Computed values

Formula  System  Functional  Remark  H–C separation at the saddle point for the bond that forms [Å]  d_TS(Si–C) of the bond cleaved in the reaction [Å]  d_TS(O–H) of the bond cleaved in the reaction [Å]  Minimum possible magnitude of the transition state's imaginary frequency [cm^-1]  Zero-point energy change from the reactant state to the transition state [eV]
amorphous SiO2 with 4.1×10¹⁴ OH/cm²  reaction C8H11O2Si* + H* → C6H6 + C2H6O2Si* at a full inhibitor layer of trimethoxy(phenyl)silane (bound by SiPh(OMe)3 + H* → SiC8H11O2* + CH4O; 2.1 per nm²), simulation cell cross-section 1.45 nm²  r2SCAN+rVV10  one patch of a glass that a learned potential made; the slab has a lower form  1.09  2.11  1.92  116  -0.02